DFT results

DFT-PBEsol gives LaPtPdIn in P63mc a bulk modulus of 107 GPa.

MGGAC predicts that iridium on the tungsten site in tetragonal WO3 in P4/nmm (1 in 8) has a computed widest gap near the Fermi level of 0.521 eV and a computed gap between filled and empty levels of 0.085 eV. Experimentally, undoped WO3 (P21/c) has a band gap of 2.8 eV (approximate).